GaCo$_{2}$Zr$_{5}$ (space group I4/mcm) by HSE06 hybrid DFT -> near-Fermi-level density of states (DOS, window half-width ≈ 0.4 eV) 0.701 states/eV per atom